DFT results

HSE06 run on Cs₂Li₂HfSe₄ (C222), neutral interstitial O, 36-atom supercell finished: calculated maximum gap around the Fermi energy = 3.440 eV, calculated occupied-unoccupied gap = 3.440 eV
PBEsol+SOC run on Mg₆NiO₈ (Fm3̄m), neutral interstitial Mg, 30-atom supercell finished: calculated maximum gap around the Fermi energy = 2.004 eV, calculated occupied-unoccupied gap = 0.141 eV